DFT results

Ag₄Al₅Cu (P6̄m2), -1.5% [0001] uniaxial strain by DFT (LDA) => density of electronic states g(E) within roughly 0.2 eV on either side of the Fermi level 0.270 states/eV per atom
AuIn (Cmmm), under 1.5 GPa pressure by PW91 => density of electronic states g(E) within roughly 0.2 eV on either side of the Fermi level 0.271 states/eV per atom, ⟨v_F⟩ 12.82 10⁵ m/s
Al₂Ru (P3̄m1), at the lattice parameters of CoAl₂ by DFT-PBE => density of electronic states g(E) within roughly 0.2 eV on either side of the Fermi level 0.615 states/eV per atom, ⟨v_F⟩ 4.887 10⁵ m/s
Nb2Si3C3Sn2 (P3m1) by rev-vdW-DF2 => density of electronic states g(E) within roughly 0.2 eV on either side of the Fermi level 0.689 states/eV per atom
GaGe₂SbTe₅ (P3m1) by DFT (LDA) => density of electronic states g(E) within roughly 0.2 eV on either side of the Fermi level 0.289 states/eV per atom
MoReSe₄ (Cm) by PBE+D3(BJ) => density of electronic states g(E) within roughly 0.2 eV on either side of the Fermi level 0.416 states/eV per atom
CuRu₃ (Pmm2) by DFT (LDA) => density of electronic states g(E) within roughly 0.2 eV on either side of the Fermi level 1.141 states/eV per atom, ⟨v_F⟩ 2.980 10⁵ m/s
CoCu₃Pt₃ (Imm2), biaxial ε_∥ = +0.75%, (001) plane by DFT-PBE => density of electronic states g(E) within roughly 0.2 eV on either side of the Fermi level 1.142 states/eV per atom, spin polarization near the Fermi level -41.59 %, largest atomic spin magnetic moment 1.800 μ_B
ZrWMo2N4 (P-3m1) by PW91 => density of electronic states g(E) within roughly 0.2 eV on either side of the Fermi level 0.387 states/eV per atom
GePdPt₃Si₃ (Pm) by revTPSS => density of electronic states g(E) within roughly 0.2 eV on either side of the Fermi level 0.252 states/eV per atom
NbS₂Se₂W (P6̄m2), under 1.5 GPa pressure by GFN1-xTB (tight binding) => density of electronic states g(E) within roughly 0.2 eV on either side of the Fermi level 0.822 states/eV per atom
Pt2Co2SiGe3 (Pm) by DFT-PBE (remark: doubtful) => density of electronic states g(E) within roughly 0.2 eV on either side of the Fermi level 0.242 states/eV per atom
CaMn2PAs (I4mm) by DFT-PBEsol => density of electronic states g(E) within roughly 0.2 eV on either side of the Fermi level 0.607 states/eV per atom, spin polarization near the Fermi level -28.81 %, largest atomic spin magnetic moment 1.559 μ_B
N₃TaVW (Amm2), under 6 GPa pressure by optB86b-vdW => density of electronic states g(E) within roughly 0.2 eV on either side of the Fermi level 0.408 states/eV per atom
CoNiSi4 (P4/mmm), +1.5% uniaxial strain along [001] by DFT-r2SCAN => density of electronic states g(E) within roughly 0.2 eV on either side of the Fermi level 0.185 states/eV per atom
IrPtSi₂ (Pmn2₁), -0.5% [100] uniaxial strain by DFT-PBE => density of electronic states g(E) within roughly 0.2 eV on either side of the Fermi level 0.137 states/eV per atom, strain energy 0.243 meV atom⁻¹, σ (uniaxial, tension positive) -1.060 GPa
Ge₂SbTa (R3m) by DFT-PBE => density of electronic states g(E) within roughly 0.2 eV on either side of the Fermi level 0.575 states/eV per atom, ⟨v_F⟩ 3.602 10⁵ m/s
CGe₂Sn (P3m1) by rev-vdW-DF2 => density of electronic states g(E) within roughly 0.2 eV on either side of the Fermi level 0.440 states/eV per atom, ⟨v_F⟩ 6.409 10⁵ m/s
Ru₂TiW (P4/mmm), at the lattice parameters of TiNbRu₂ by DFT-PBE => density of electronic states g(E) within roughly 0.2 eV on either side of the Fermi level 0.963 states/eV per atom, ⟨v_F⟩ 3.134 10⁵ m/s
Cu3Au-type Cu₃Pt by DFT-PBEsol => density of electronic states g(E) within roughly 0.2 eV on either side of the Fermi level 0.449 states/eV per atom
CoRh (P3m1), on the lattice of CoFe by r²SCAN+rVV10 => density of electronic states g(E) within roughly 0.2 eV on either side of the Fermi level 0.938 states/eV per atom, spin polarization near the Fermi level -26.41 %, largest atomic spin magnetic moment 1.875 μ_B
1T-titanium diselenide by DFT (LDA) => density of electronic states g(E) within roughly 0.2 eV on either side of the Fermi level 0.321 states/eV per atom, ⟨v_F⟩ 4.525 10⁵ m/s
Br₃Ca₂PSn (P4/mmm) by PBEsol+D3(BJ) (remark: doubtful: the k-mesh, or the interpolation on it, may be too coarse) => density of electronic states g(E) within roughly 0.2 eV on either side of the Fermi level 0.101 states/eV per atom
AlCuPt₂ (P4/mmm), +3% [110] uniaxial strain by DFT (LDA) => density of electronic states g(E) within roughly 0.2 eV on either side of the Fermi level 0.170 states/eV per atom, ⟨v_F⟩ 6.380 10⁵ m/s, strain energy 7.904 meV atom⁻¹
AlW3Mo4 (P2), +1.2% shear strain between [010] and [100] by r²SCAN+rVV10 => density of electronic states g(E) within roughly 0.2 eV on either side of the Fermi level 0.510 states/eV per atom
rock-salt AgF (Fm-3m) by DFT (LDA) (remark: doubtful) => density of electronic states g(E) within roughly 0.2 eV on either side of the Fermi level 0.255 states/eV per atom
MoCrC2 (P-3m1) by DFT-PBEsol => density of electronic states g(E) within roughly 0.2 eV on either side of the Fermi level 0.442 states/eV per atom, ⟨v_F⟩ 3.041 10⁵ m/s
HfZr4CN4 (R3m), +1.5% biaxial strain in the (0001) plane by vdW-DF2 => density of electronic states g(E) within roughly 0.2 eV on either side of the Fermi level 0.318 states/eV per atom
CGe₂Si (P3m1), +3% biaxial strain parallel to (0001), zero out-of-plane strain by DFT-PBE (remark: doubtful) => density of electronic states g(E) within roughly 0.2 eV on either side of the Fermi level 0.109 states/eV per atom
LiMgSn (F4̄3m), +1% [111] uniaxial strain by SCAN => density of electronic states g(E) within roughly 0.2 eV on either side of the Fermi level 0.409 states/eV per atom, ⟨v_F⟩ 8.794 10⁵ m/s, strain energy 0.295 meV atom⁻¹, σ (uniaxial, tension positive) 0.482 GPa
AlMn₂NbS₆ (R3) by DFT-PBEsol => density of electronic states g(E) within roughly 0.2 eV on either side of the Fermi level 0.339 states/eV per atom, spin polarization near the Fermi level -76.07 %, largest atomic spin magnetic moment 3.748 μ_B
CN₂Ta₂W (Amm2), +3% [010] uniaxial strain by DFT-PBE => density of electronic states g(E) within roughly 0.2 eV on either side of the Fermi level 0.155 states/eV per atom, strain energy 12.99 meV atom⁻¹, σ (uniaxial, tension positive) 11.95 GPa